Simulation summary

neutral Zn atom interacting with a neutral Nb atom in vacuum, lowest state found, referenced to the free atoms | scalar-relativistic LDA (remark: not checked against measurements) | interaction energy (0.7 Å apart) 571.5 eV | interaction energy (0.8 Å apart) 332.0 eV | interaction energy (0.9 Å apart) 203.1 eV | interaction energy (1 Å apart) 128.1 eV | interaction energy (1.1 Å apart) 81.90 eV | interaction energy (1.2 Å apart) 52.70 eV
molybdenum nitride Mo2N [I41/amd], randomly distributed substitutional H on N sites, 19% of N sites, equivalent to 6.2 per 100 total lattice sites | DFT-PBEsol (remark: the perfect host distorts too; even the perfect host changes shape in PBEsol, so it may not keep this structure) | root-mean-square displacement of the atoms from their lattice sites 0.07 Å | largest principal strain against the perfect crystal at equal volume (in any cell, uncertain by up to 2 points) 1.8 %
OH-terminated α-quartz SiO2(0001) with 9.7 geminal OH groups per nm², ordered monolayer of the aminosilane C22H49NSi (O-H* + R-SiMe2(NMe2) → O-SiMe2R* + HNMe2, R = octadecyl), areal density 2.44 nm⁻², 2-molecule supercell | rev-vdW-DF2 (remark: this kind of calculation missed its lab check) | monolayer thickness (from the uncoated surface's top atom to the molecules', not counting H) 13.0 Å
gas-phase dissociative ionization e⁻ + nPrCOOH → nPr + HOCO⁺ + 2 e⁻, parent molecule: butyric acid | B2GP-PLYP-D3(BJ)//ωB97X-D3(BJ) (remark: this method's mean absolute error is over its lab check's limit) | thermochemical threshold energy at 0 K 11.90 eV
the gas-phase protolysis CuI + HCOOH → Cu(HCOO) + HI | ωB97X-D3(BJ) | reaction entropy at 298 K and 1 bar -10.1 J/(mol K) | zero-point contribution to the reaction enthalpy -15.7 kJ/mol
gaseous Ru(NMe2)3, name: tris(dimethylamido)ruthenium | ωB97M-V//ωB97X-D3(BJ) (remark: not checked against measurements) | adiabatic ionization energy 6.46 eV | vertical electron affinity 0.45 eV | adiabatic electron affinity 0.62 eV | anion vertical detachment energy 0.58 eV
zinc-blende GaP [F-43m], H on P's site, charge +2, H relaxed off the site, no free-carrier scattering | PBEsol (partly with r2SCAN force constants) + T-matrix and Boltzmann transport (remark: the same calculation in r2SCAN missed its lab check on dopants that give free carriers; the defect's scattering is probably a little low; rough, as an atom is too loosely held to be harmonic) | lattice thermal conductivity at 300 K (1e17 defects/cm³) 94.0 W/(m K) | lattice thermal conductivity at 300 K (1e18 defects/cm³) 78.4 W/(m K) | lattice thermal conductivity at 300 K (1e19 defects/cm³) 46.5 W/(m K) | lattice thermal conductivity at 300 K (1e20 defects/cm³) 20.1 W/(m K)
aminated m-HfO2(001) surface with bridging NH2 and bridging OH coverages of 3.8 and 3.8 nm⁻², respectively, surface Hf atom (bonded to 5 O and N, and to O of the adsorbate; 1.2 Å below the adsorbate-free surface's top heavy atom) beside the adsorbed product of the step N-H* + MoO2Cl2 → N-MoO2Cl* + HCl, adsorbate coverage of 0.95 per nm² | PBEsol ΔSCF on r2SCAN+rVV10 geometries (remark: its lab check passed, but had no case like this; the surface is metastable, as it has a lower form; its calibration, in a metal, may not carry over; the product may have lower forms; less sure for a transition metal in a compound) | core-level Hf 4f7/2 binding energy (from the vacuum level of the adsorbate-free surface, calibrated to one measured line) 20.13 eV
decomposition of CH2OH* into CH2* + OH* on the Si-terminated (021) facet of TiSi2 in the C49 structure (cell axes a < c < b) | rev-vdW-DF2 (remark: this method missed its lab check; the surface itself rearranges) | activation barrier from the adsorbed reactant 0.95 eV
bcc W(100) with a thin WO3 capping layer made by melt-quenching, 45×10¹⁴ atoms/cm² in the layer, 2-sample average, 161 Å² lateral cell | PBEsol with spin–orbit coupling + Boltzmann transport (remark: the same calculation in r2SCAN missed its lab check; a learned potential made the layer; the bare face reconstructs in this cell; a lower electronic state was found but not used) | diffuseness 1 - p of electron scattering (share of drift momentum lost, 0 if specular) 0.740 | added resistivity times thickness per surface of a thick film 14.94 μΩ cm nm
H atom transfer from adsorbed Si3H8 to the Si-terminated (112) surface of tetragonal MoSi2, leaving SiH3SiHSiH3* | harmonic transition-state theory on RPBE//rev-vdW-DF2 | log10 of the backward rate constant in s⁻¹ (300 °C, per site at unit coverages) -1.5 | log10 of the reaction probability per collision from the gas (300 °C) -10.4
wurtzite GaN [P63mc], Co interstitial, spin state with total moment 3 μB for defect charge +2 and 2 μB for defect charge +1 | DFT-r2SCAN (remark: such values missed their lab check) | relaxation energy (charge +2, from the geometry of charge +1) 0.53 eV | Huang Rhys factor (charge +2, from the geometry of charge +1) 12 | effective phonon energy (charge +2, along the +2/+1 configuration coordinate) 39 meV | relaxation energy (charge +1, from the geometry of charge +2) 0.54 eV | Huang Rhys factor (charge +1, from the geometry of charge +2) 12 | effective phonon energy (charge +1, along the +2/+1 configuration coordinate) 39 meV